DFT results

Ti5TaN6(10-1) slab (C2/m) by DFT-r2SCAN -> surface energy 1.47 J/m²